Simulation summary

Within r2SCAN+rVV10, a substrate-free ultrathin film of anatase-type TiO₂ (parent space group I41/amd, (100) orientation, 7 cation layers) (bare) (remark: not checked against measurements; these methods wrongly put other TiO2 phases below rutile) is found to have a formation energy from the bulk rutile polymorph (P42/mnm) of 317.2 meV per cation and a ΔE_bulk of the parent crystal vs. rutile (P42/mnm) of -4.3 meV per cation.